DFT results

Calculations on Zn3MoN4 in Pmn21 with r2SCAN, averaged at 300 K yield a mean hole effective mass m$_{h}$* of 1.69 m0. With a calculation of effective masses (r2SCAN on HSE06's structure, without spin-orbit coupling), we obtain for rhombohedral perovskite lanthanum aluminium oxide a mean hole effective mass m$_{h}$* of 1.80 m0, an electron effective mass for density of states calculations of 1.32 m0, a minimum directional electron effective mass of 0.84 m0, an electron effective mass in the heaviest direction of 0.86 m0, an interband spacing to the next-higher band at the electron band edge of 0.00 eV and a hole density-of-states effective mass of 5.65 m0. Calculations on MgZn(OH)$_{4}$ in P$\bar{3}$m1 with r2SCAN+rVV10, averaged at 300 K yield a mean hole effective mass m$_{h}$* of 3.24 m0. With r2SCAN+rVV10, averaged at 300 K, we obtain for KYSiS4 in P21 a mean hole effective mass m$_{h}$* of 1.57 m0. With r2SCAN, averaged at 300 K, we obtain for calcite-type GaBO3 in R-3c a mean hole effective mass m$_{h}$* of 2.40 m0. With r2SCAN, averaged at 300 K, we obtain for CaBiSbO$_{6}$ in P312 a mean hole effective mass m$_{h}$* of 5.02 m0. With r2SCAN+rVV10, averaged at 300 K, we obtain for Pb$_{2}$HgO$_{2}$Cl$_{2}$ in C2/m a mean hole effective mass m$_{h}$* of 1.05 m0. Calculations on MgCN$_{2}$ (magnesium carbodiimide) in R$\bar{3}$m with a calculation of effective masses (r2SCAN on HSE06's structure, without spin-orbit coupling) yield a mean hole effective mass m$_{h}$* of 1.59 m0, an electron effective mass for density of states calculations of 2.23 m0, a minimum directional electron effective mass of 0.76 m0, an electron effective mass in the heaviest direction of 1.08 m0, an interband spacing to the next-higher band at the electron band edge of 3.38 eV and a hole density-of-states effective mass of 3.29 m0.